| Formula | Symmetry | System | Method | Result |
|---|---|---|---|---|
| Ta2MnFe | No. 123 | (110) face, 4.3-Å-thick slab | r2SCAN | mean distance to the nearest neighbour 2.506 Å; distance between the film's outermost nuclei 2.267 Å; shortest distance between two atoms 2.491 Å |
| TiV7 | R-3m | Hf substituting for Ti, 1 in 4 | PET-OMAD-S (machine-learned potential) | substitution energy 0.5 eV |
| WMoCuAl5 | P4/mmm | neutral Al-on-W antisite, 32-atom cell | r2SCAN | density of states within about 0.4 eV of the Fermi level 0.272 states/eV per atom |
| TiMoAl6 | No. 123 | Al_Mo^0 center, 32-atom host supercell | r2SCAN | density of states within about 0.4 eV of the Fermi level 0.316 states/eV per atom |
| Zr5Ti3Pd2Au2 | Imm2 | - | HSE06 | volume 19 Å³ per atom |
| V6Al2C | Immm | neutral V vacancy (14-fold site), 36-atom cell | HSE06 | density of states within about 0.4 eV of the Fermi level 0.437 states/eV per atom |
| BaSr2AlO4F | No. 140 | Y_Sr center, 1/8 substitution | SCAN+rVV10 | theoretical widest gap near the Fermi level 4.260 eV; theoretical gap between filled and empty levels 0.559 eV |
| BeCdHgS3 | No. 156 | (11-20) face, 7.8-Å-thick slab | HSE06 | mean distance to the nearest neighbour 2.273 Å; distance between the film's outermost nuclei 6.628 Å; shortest distance between two atoms 2.029 Å |